{"compound": "gaseous TiCl(NMe2)2⁻", "system": "triplet, anion of: chlorobis(dimethylamido)titanium", "method": "PBE0-D3(BJ)//ωB97X-D3(BJ)", "remark": "the singlet is spin-contaminated, so the true gap may differ much; a ground state's spin is unsure", "electronic energy of the singlet relative to the triplet [eV]": 0.25}
{"compound": "a-InGaZnO4 (cooling rate 270 K/ps)", "system": "O atom (bonded to 2 In and 1 Ga at 1.81 to 2.18 Å), quenched sample no. 8, free of defects", "method": "r2SCAN", "remark": "such values missed their lab check; a learned potential made the glass", "quadrupole coupling C_Q of ¹⁷O [MHz]": 4.91, "field-gradient asymmetry η": 0.04}
{"compound": "amorphous In-Ga-Zn oxide (In:Ga:Zn = 1:3:2)", "system": "Ga atom (bonded to 4 O; 3.65 Å from the defect) at interstitial H (charge -1; as a hydroxyl; nearest metals Ga at 2.4 Å, Zn at 2.5 Å, Zn at 2.5 Å, Zn at 2.7 Å and Ga at 2.7 Å)", "method": "LAK on r²SCAN geometries", "remark": "such values missed their lab check; a learned potential made the glass; metals trap two of the electrons, and in HSE06 such forms are almost never as stable as charge +1; includes a lasting rearrangement of the glass", "quadrupole coupling C_Q of ⁷¹Ga [MHz]": 12.9}
{"compound": "hexagonal HfRe2", "space_group": "P63/mmc", "system": "r2SCAN-relaxed structure", "method": "HSE06", "mean Fermi velocity [×10⁵ m/s]": 5.43}
{"compound": "aqueous cleavage of the Ge-S bond of Ge(OH)3-SGeH3 (a cluster model of sulfur-passivated germanium) by HCl", "system": "3 more waters included explicitly, 1 mol dm⁻³ etchant with its components already associated, proceeds associatively", "method": "ωB97M-V/C-PCM//B3LYP-D4", "remark": "this method missed its lab check", "Gibbs energy barrier at 25 °C (largest rise from the reactants or any minimum reached first) [kJ/mol]": 64.2, "log10 of the Eyring rate per bond in s⁻¹ (25 °C, 1 mol/L of preassociated etchant)": 1.5}
{"compound": "amorphous In-Ga-Zn oxide (In:Ga:Zn = 1:1:2)", "system": "Ga atom (bonded to 4 O at 1.84 to 1.88 Å), defect-free, quenched sample 4", "method": "r2SCAN", "remark": "such values missed their lab check; a learned potential made the glass", "quadrupole coupling C_Q of ⁷¹Ga [MHz]": -10.7, "field-gradient asymmetry η": 0.82}
{"compound": "tetragonal (P42/nmc) phase of ZrO2 with cation-site Gd on 6.25% of cation sites and anion-site F on 3.12% of anion sites", "system": "fully relaxed, single Zr30Gd2O62F2 SQS", "method": "HSE06 on r²SCAN+rVV10 geometries", "remark": "the same calculation in r2SCAN+rVV10 missed its lab check", "energy relative to the polar Pca21 phase [meV per formula unit]": 28.7}
{"compound": "hydroxylated m-HfO2(-111) surface (OH coverage: 2.3 nm⁻² terminal, 2.3 nm⁻² bridging)", "system": "band of the O-H stretch of weakly hydrogen-bonded OH bonded to Hf (the lower in wavenumber of 2 such; one mode per cell) at the reacting site after the step O-H* + HfI4 → O-HfI3* + HI, supercell cross-section 1.3 nm²", "method": "rev-vdW-DF2", "remark": "such values missed their lab check in r2SCAN+rVV10; the product may have lower forms", "harmonic wavenumber [cm-1]": 3542}
{"compound": "H2O + Zn(OH)(OSn(OH)3)(H2O)2 = Sn(OH)4 + Zn(OH)2(H2O)2 (aqueous, left to right)", "system": "1 molar in pure water, molecules treated as undissociated, explicit solvent omitted", "method": "ωB97M-V/C-PCM//B3LYP-D4", "remark": "checked against only a few measurements", "Gibbs energy of reaction at 25 °C [kJ/mol]": 9.4}
{"compound": "adsorbate-free Mo(110)", "system": "reaction SiCl4 → SiCl3* + Cl* (dissociative adsorption), periodic surface cell, 1.12 nm²", "method": "r²SCAN+rVV10", "remark": "not checked against measurements", "adsorption energy before reaction (negative if bound) [eV]": -0.77, "reaction energy (from the separated reactants to the product, at the best site found) [eV]": -3.75}
{"compound": "amorphous Al2O3 with 7.2 OH per nm²", "system": "H2 adsorbed on a full inhibitor layer of 1,2,4-triazole (bound by triazole + OH* → C2H2N3* + H2O; 2.7 per nm²), 1.11 nm² cell, gas at 10 Pa", "method": "transition-state theory on r²SCAN+rVV10", "remark": "this method missed its lab check on layers' densities and losses; one patch of a glass that a learned potential made; the slab has a lower form", "log10 of the equilibrium fractional coverage by the intact molecule, ignoring reactions (250 °C)": -9.1}
{"compound": "clean copper (111) surface", "system": "tetrakis(dimethylamido)zirconium adsorbed on a full inhibitor layer of acetylacetone (enol) (bound by Hacac → C5H7O2* + ½ H2; 2.7 per nm²), less one molecule per cell,, simulation cell cross-section 1.48 nm²", "method": "r²SCAN+rVV10", "remark": "not checked against measurements; the inhibitors move aside, over an unknown barrier", "molecular adsorption energy (negative if bound) [eV]": -1.20}
{"compound": "amorphous indium-zinc oxide (1:3 In:Zn)", "system": "O atom (bonded to 1 In and 3 Zn; 2.84 Å from the defect) at an O vacancy holding two H (charge 0; as two H on metals; the missing O was bonded to 1 In and 3 Zn; nearest metals Zn at 1.9 Å, Zn at 2.1 Å, Zn at 2.2 Å, In at 2.3 Å and Zn at 3.0 Å)", "method": "r2SCAN", "remark": "such values missed their lab check; a learned potential made the glass", "quadrupole coupling C_Q of ¹⁷O [MHz]": -2.34, "field-gradient asymmetry η": 0.33}
{"compound": "amorphous phase of HfSiO4", "system": "reaction Si-O + H2 → Si-H + H-O of one molecule with one Si-O bond, at one 1.59 Å bond picked for a low transition state, with the attacked Si bonded to 4 O, and the leaving O to 1 Si and 1 Hf at an angle of 103° to the bond, with the molecule beside it, before it reacts", "method": "r²SCAN+rVV10", "remark": "a learned potential made the glass", "distance from the attacked Si to the leaving O [Å]": 1.59, "distance from the attacked Si to the molecule's attacking H [Å]": 3.82, "distance from the molecule's attacking H to the transferred H [Å]": 0.74, "distance from the leaving O to the transferred H [Å]": 2.40}
{"compound": "the gas-phase dissociation CHFClI⁺ → CFClI⁺ + H", "method": "ωB97M-V//ωB97X-D3(BJ)", "remark": "not checked against measurements", "dissociation energy at 0 K [eV]": 2.06}
{"compound": "substitutional nitrogen impurity (N_O) in an amorphous oxide of Ga and Zn in the atomic ratio 5:1", "system": "3-fold O site, pre-defect distances 1.84/1.86 Å to Ga and 2.03 Å to Zn", "method": "HISS", "remark": "a learned potential made the glass; not checked against measurements, and a related check on crystals missed; a single hole may be bound too weakly; one site in one model", "transition level below conduction band (+1/0) [eV]": 2.42, "transition level below conduction band (0/-1) [eV]": 2.03, "transition level above valence band (+1/0) [eV]": 2.21, "transition level above valence band (0/-1) [eV]": 2.60}
{"compound": "otherwise H-saturated Ge(110)", "system": "reaction NH3(g) → NH2* + H* (dissociative adsorption) at two bonded surface atoms (bare Ge and bare Ge), periodic surface cell, 1.36 nm²", "method": "RPBE//r²SCAN+rVV10", "remark": "not checked against measurements", "adsorption energy before reaction (negative if bound) [eV]": -0.59, "reaction energy (from the separated reactants to the product) [eV]": -0.44}
{"compound": "Hf(HBr)NBr3 on Hf/N-terminated HfN(100)", "method": "optB88-vdW//rev-vdW-DF2", "remark": "the same calculation in rev-vdW-DF2 missed its lab check; the program warned about an electronic state", "formation energy (against Hf(s), HBr(g), NH3(g) and H2(g)) [eV]": -9.45}
{"compound": "glassy phosphosilicate network of composition Si32P4O74 with 0.125 P atoms per Si", "system": "one H2O molecule, in the ring of 8 Si, 1 P and 9 O forming one cell's limiting constriction, whose centre lies 2.15 Å from the nearest atom of the undistorted network, shortest contact 1.78 Å for H···O", "method": "transition-state theory on r²SCAN+rVV10", "remark": "not checked against measurements; the glass is a bond-switching model; uncertain by an order of magnitude or more; a real film may be far more permeable", "log10 of the permeability in mol/(m s Pa) (that cell's, dilute gas, 200 °C)": -17.9, "log10 of the permeability in mol/(m s Pa) (that cell's, dilute gas, 400 °C)": -17.1, "log10 of the permeability in mol/(m s Pa) (that cell's, dilute gas, 900 °C)": -16.2}
{"compound": "aqueous Si–N cleavage of the Si(NH2)3-NHSi(NH2)3 cluster model of SiN_x with water as the reactant and H3PO4 as the promoter", "system": "associative pathway, 3 additional explicit waters, etchant concentration 1 mol/L", "method": "ωB97M-V/C-PCM//B3LYP-D4", "remark": "this method missed its lab check; the change with temperature is unreliable; probably overstates the barrier, as another protonated group would leave first; ωB97M-V's Si-N barriers are far below those from measured etch rates", "log10 of the Eyring rate per bond in s⁻¹ (80 °C, 1 mol/L of etchant)": 7.3, "log10 of the Eyring rate per bond in s⁻¹ (160 °C, 1 mol/L of etchant)": 6.7}
{"compound": "clean cobalt (0001) surface", "system": "reaction Ru(EtCp)2 → C14H17Ru* + H* (by C-H scission; Ru(EtCp)2 = bis(ethylcyclopentadienyl)ruthenium) at a full inhibitor layer of butanethiol (bound by BuSH → C4H9S* + ½ H2; 6.1 per nm²), less one molecule per cell,, simulation cell cross-section 1.47 nm²", "method": "r²SCAN+rVV10", "remark": "not checked against measurements; an unconfirmed saddle", "transition-state energy (relative to the separated reactants) [eV]": 1.07, "activation barrier (from the adsorbed state) [eV]": 1.65, "shift of the transition-state energy by the inhibitor (inhibited less uninhibited surface, each at its best site) [eV]": 1.69}
{"compound": "Hf0.5Zr0.5O2, tetragonal, S.G. P42/nmc, cation sites 12.5% Ga and 12.5% Ta", "system": "fully relaxed, single Hf12Zr12Ga4Ta4O64 SQS", "method": "HSE06", "remark": "not checked against measurements; the tetragonal cell is distorted, and is tetragonal only on average", "calculated band gap (counting any defect levels) [eV]": 5.53}
{"compound": "gas-phase dissociative ionization e⁻ + RhCp(CNMe) → Rh(CNMe) + Cp⁺ + 2 e⁻", "system": "CNMe: methyl isocyanide", "method": "B2GP-PLYP-D3(BJ)//ωB97X-D3(BJ)", "remark": "not checked against measurements; a ground state's spin is unsure", "thermochemical threshold energy at 0 K [eV]": 11.13}
{"compound": "gas-phase reaction SiH3(nBu) → SiH2 + butane", "method": "ωB97M(2)//PBE0-D3(BJ)", "remark": "the same calculation in ωB97M-V missed its lab check", "activation enthalpy at 298 K (one step) [kJ/mol]": 297.1}